Calculated properties

We ran DFT-PBEsol on tetragonal TiZrPb2O6 (I4mm, no. 107) and found that its calculated band gap E_g is 2.3 eV.
When rhombohedral ScInAsCl (R3m, no. 160) is calculated with rev-vdW-DF2, the CBM effective mass is 1.17 m_0.